Computed values

crystal, symmetry, case, method, remark, result, measured
hcp gold, "P6₃/mmc, No. 194", "Zn_{Au}, 1 out of 36", WC, doubtful: it includes the strain energy of another functional's geometry, substitution energy -0.76 eV, -
HfTiPdCu, P4mm, "(110) surface, 4.5 Å film", DFT (PBEsol), -, surface energy 1.86 J/m², -
(010) AgBaCrTe₃ surface, "P2₁/m, No. 11", film thickness 8.5 Å, r2SCAN meta-GGA, doubtful: it includes the strain energy of another functional's geometry, surface energy 0.49 J/m², -
K₂Pt, "Fm3̄m, No. 225", -, PET-MAD-S 1.6 (machine-learned potential), -, volume 35.6 Å³ per atom, -
S₂Se₂SnW, "Cm, No. 8", -, r²SCAN-L, -, density of states within about 0.2 eV of the Fermi level 0.329 states/eV per atom, -
Ag₂CuS₄Si, "I4̄, No. 82", "In_{Si}, 1 out of 4", BEEF-vdW, -, density of states within about 0.4 eV of the Fermi level 0.642 states/eV per atom, -
NiO₈Pt₃, -, "V_{O}× (next to 1 Ni and 2 Pt) in a sheet, 36-atom simulation cell", DFT (PBEsol), -, electron affinity 6.52 eV, -
Mo₂Nb₂O₁₁, "R3̄m, No. 166", -, MACE-MPA-0+D3(BJ) (machine-learned potential), -, volume 16.9 Å³ per atom, -
BrCl₃CsGeRb, "Amm2, No. 38", -, r2SCAN meta-GGA, doubtful: the cell and its end members may not have kept one structure, energy of mixing from Cs2GeCl3Br and Rb2GeCl3Br in the I4mm structure 2.024 meV/atom, -
Y3ScC2Se2, P3m1, -, PET-MAD-S 1.6 (machine-learned potential), -, shear modulus (Hill average) 72.47 GPa; Young's modulus (Hill average) 173.8 GPa; elastic constant C11 185.0 GPa; elastic constant C12 46.96 GPa; elastic constant C13 47.41 GPa; elastic constant C33 214.6 GPa, -
β′-molybdenum trioxide, -, -, r²SCAN+rVV10, doubtful: it includes the strain energy of another functional's geometry, formation energy -2.09 eV per atom, "MoO3 (orthorhombic, Pnma): formation enthalpy = -745.17 kJ/mol (298.15 K, combustion calorimetry)"
MgS₃Zn₂, "Cmc2₁, No. 36", -, MACE-MPA-0 (machine-learned potential), -, volume 21.2 Å³ per atom, -
ClI₅K₂Mn, "I4mm, No. 107", -, DFT-LDA, doubtful: it includes the strain energy of another functional's geometry, formation energy -1.13 eV per atom, -
cubic potassium tantalate, -, "As_{Ta}, dopant: As, 12.5%", r2SCAN meta-GGA, -, lattice constant a 3.965 Å; mean distance from the doped site to its 6 nearest neighbours 1.908 Å; change in volume per atom -2.275 %, -
Ge3Si, P21/m, -, DFT (PBEsol), -, formation energy 0.02 eV per atom, -
C₃Ta₂TiV, "R3m, No. 160", "neutral vanadium-on-Ta antisite defect (site 2 of 2), 28-atom simulation cell", HISS, -, density of states within about 0.4 eV of the Fermi level 0.395 states/eV per atom, -
CoAgAl2, Fm-3m, "(110) surface, 6.4 Å film", WC, doubtful: it includes the strain energy of another functional's geometry, surface energy 1.36 J/m², -
Nb₂Ru₆VZn₃, "Immm, No. 71", -, DFT (PBEsol), -, volume 13.9 Å³ per atom, -
D0c AlPt₃, -, -, DFT-LDA, -, density of states within about 0.4 eV of the Fermi level 0.510 states/eV per atom, -
Pd₂SbY, "P6₃/mmc, No. 194", "Bᵢ×, relative to the pure elements, supercell of 32 atoms", SevenNet-l3i5 (machine-learned potential), -, formation energy 1.10 eV, -
AuBiInNi₃, "P3m1, No. 156", -, MS-PBEl, doubtful: it includes the strain energy of another functional's geometry, formation energy 0.05 eV per atom, -
(0001) Ru₃Ta surface, "P6₃/mmc, No. 194", film thickness 8.7 Å, DFT (PBEsol), doubtful, density of states within about 0.2 eV of the Fermi level 0.953 states/eV per atom, -
GaPd₂SrZn, "I4̄m2, No. 119", "V_{Pd}×, relative to the pure elements, supercell of 25 atoms", MACE-MPA-0 (machine-learned potential), -, formation energy 1.49 eV, -
Ga₃InSe₃Te, "P3m1, No. 156", "Cl_{Se} (site 2 of 3), 1 out of 12", DFT-LDA, doubtful: it includes the strain energy of another functional's geometry, substitution energy 0.29 eV, -